orthorhombic Mo₂PtAu in #65 / PBEsol / computed energy gap 0.00 eV
K4TeSe in P4/mmm, on the lattice of Rb4TeSe / PBEsol+D3(BJ)-ATM (remark: without LO-TO splitting) / ω_max(Γ) 137 cm^-1
LaPt2Sn in R-3m / r²SCAN+SOC / E_form -0.95 eV per atom
HgGa4Sb4Te in R3m / HSE06 / E_form -0.25 eV per atom
CsNaLi2Te2 in P4mm / HSE06 / electron effective mass 0.28 m_e
rhombohedral NaLuPo₂ in #166 / r2SCAN / unit cell dimension a 4.454 angstrom / c-axis lattice parameter 23.09 angstrom / crystal density 7.733 g/cm3 / mean nearest-neighbour (NN) spacing 3.170 angstrom / shortest Lu–neighbor distance in the first coordination shell 3.125 angstrom / largest Lu–ligand distance in the first coordination shell 3.125 angstrom
tetragonal CsAuS₂ in #127 / r2SCAN / electron effective mass 0.61 m_e
tetragonal BaSr₂CaPt in #123 / r2SCAN / ρ_ab (phonon-limited, 300 K) 33.96 μΩ-cm / phonon-limited electrical resistivity ρ_c at room temperature 20.93 μΩ-cm / λ 0.135 / mean free path l_e of conduction electrons at room temperature 12.70 nm
cubic Ag₂RuBr₆ in #225, same cell size and shape as K₂RuBr₆ / LDA / magnetic moment per atom 0.21 Bohr magnetons per atom
tetragonal InAl₂PAs₂ in #119 / PBEsol (remark: doubtful) / average electronic part of the relative permittivity 10.49 / mean phonon thermal conductivity κ_ph at a temperature of 300 K 17.14 W m-1 K-1 / κ_L (⊥ c, 300 K) 20.00 W m-1 K-1 / isotropic average of the lattice thermal conductivity tensor at room temperature in the absence of isotopic disorder 17.17 W m-1 K-1 / long-wavelength refractive index n_∞ averaged over polarisation directions 3.238
tetragonal AlBP₂ in #115, under 4 GPa / PBEsol / atomic volume 15.2 Å3/atom
tetragonal Mg₂BeHgTe₄ in #111 / r2SCAN / hole effective mass (harmonic mean over directions) 0.310 m_e / highest Γ-point phonon frequency of the simulation cell 397.0 cm^-1 / ΔH_mix relative to Be₃HgTe₄ (P-43m) and Mg₃HgTe₄ (P-43m) 13.76 meV per atom
triclinic Zr₅Sn₃O₁₆ in #1 / MACE-MPA-0 (machine-learned potential) / G_Hill 86.47 GPa / Young's modulus (Voigt–Reuss–Hill average) 227.0 GPa / highest Γ-point phonon frequency of the simulation cell 723.5 cm^-1 / ΔH_mix relative to ZrO₂ (Pbca) and SnO₂ (Pbca) 23.60 meV per atom / ν_H 0.313 / speed of sound (longitudinal, polycrystalline) 7.074 km s⁻¹
MgCu4Tl in F-43m / r²SCAN+SOC / N(E) within ~0.2 eV of E_F 0.401 states/eV per atom
monoclinic Ba₂Bi₂S₅ in #12 / PBEsol / electron effective mass 0.34 m_e
Ba2ZnSn in Fm-3m / HSE06 / atomic volume 37.0 Å3/atom
tetragonal YHfRuIr in #139 / r²SCAN+SOC / atomic volume 18.4 Å3/atom
cubic Co₃InC in #221 / AM05 / computed energy gap 0.00 eV
Ba2LaTaO6 in C2/m / PBEsol / atomic volume 15.8 Å3/atom
tetragonal TiNi₂Si₂ in #127 / LAK / magnetic moment per atom 0.06 Bohr magnetons per atom
rhombohedral SrZrN₂ in #166, ε_biax = +3.6% in the (0001) plane / HSE06 / atomic volume 15.3 Å3/atom
tetragonal Ag₃BiS₄ in #121 / PBEsol / atomic volume 24.0 Å3/atom
monoclinic Sn₂GeSi in #5 / r2SCAN / wavenumber of the lowest-lying optical phonon at the Brillouin zone centre (negative if imaginary) 58.97 cm^-1
rhombohedral Sc₂In₂AlN₅ in #166, under 4.5 GPa / PBEsol / wavenumber of the lowest-lying optical phonon at the Brillouin zone centre (negative if imaginary) 98.45 cm^-1 / mean phonon thermal conductivity κ_ph at a temperature of 300 K 10.47 W m-1 K-1 / κ_L (⊥ c, 300 K) 11.91 W m-1 K-1 / lattice contribution to the c-axis thermal conductivity at room temperature 7.610 W m-1 K-1 / isotropic average of the lattice thermal conductivity tensor at room temperature in the absence of isotopic disorder 10.48 W m-1 K-1
orthorhombic SrMg₃Ga in #63 / optB86b-vdW / N(E) within ~0.4 eV of E_F 0.570 states/eV per atom
MgTi2Rh3 in P4/mmm / HSE06 (remark: without LO-TO splitting) / ω_max(Γ) 332 cm^-1
monoclinic Co₂NiSi₃P₆ in #5, under 4 GPa / MACE-MPA-0 (machine-learned potential) / atomic volume 15.7 Å3/atom
monoclinic ZnHgBi₂As₂ in #6 / optPBE-vdW / atomic volume 27.4 Å3/atom
tetragonal WNi₂Al in #123 / MACE-MPA-0 (machine-learned potential) / G_Hill 96.14 GPa / Young's modulus (Voigt–Reuss–Hill average) 253.4 GPa / single-crystal elastic constant C11 324.5 GPa / single-crystal elastic constant C12 174.7 GPa / single-crystal elastic constant C13 193.9 GPa / single-crystal elastic constant C33 311.4 GPa
trigonal Zr₃SSe₅ in #156 / PET-OMat-S+D3(BJ) (machine-learned potential) / atomic volume 23.9 Å3/atom
BiAsTe3 in Cm / PET-OMat-S+D3(BJ) (machine-learned potential) (remark: without LO-TO splitting) / ω_max(Γ) 200 cm^-1
rhombohedral Li₂Cd₂PSb in #160 / PBEsol (remark: without LO-TO splitting) / ω_max(Γ) 311 cm^-1